When F on O's site next to a vacancy of O in cubic Y2O3 in Ia-3 (charge 0, spin 1/2, about C1 symmetry, nucleus: Y with 4 O at 2.22 to 2.35 Å and 1 F at 2.58 Å, with the most spin) is calculated with HSE06 hybrid DFT (remark: hardly checked against measurements for such a metal; the orbital term is left out, and may be large; the isotropic part lacks core polarization), the ⁸⁹Y isotropic hyperfine coupling constant is -38.8 MHz and the anisotropic ⁸⁹Y hyperfine parameter b (A∥ = a + 2b) is -4.47 MHz.
We ran r2SCAN on HSE06 geometries on the C-Y pair (C_N–Y_Al) in w-AlN (charge 0, spin 1/2, about C3v symmetry, nucleus: Y with 4 N at 2.16 to 2.98 Å and 1 C at 2.22 Å, part of the defect, 2.22 Å from the atom with the most spin) (remark: the isotropic part lacks core polarization) and found that its ⁸⁹Y isotropic hyperfine coupling constant is -136 MHz and its anisotropic ⁸⁹Y hyperfine parameter b (A∥ = a + 2b) is -12.4 MHz.
We ran r2SCAN on HSE06 geometries on the Y-Y pair (Y_Al–Y_Al) in alpha-Al₂O₃ in No. 167 (charge +1, spin 1/2, about C1 symmetry, nucleus: Y with 9 O at 2.03 to 2.88 Å, part of the defect, 2.51 Å from the atom with the most spin) (remark: the isotropic part lacks core polarization) and found that its ⁸⁹Y isotropic hyperfine coupling constant is 5.48 MHz and its anisotropic ⁸⁹Y hyperfine parameter b (A∥ = a + 2b) is -1.20 MHz.